Calculated properties

formula; symmetry; theory; calculated energy band gap [eV]
Ge1 Mn1 O4; I41md; DFT-HSE06; 2.49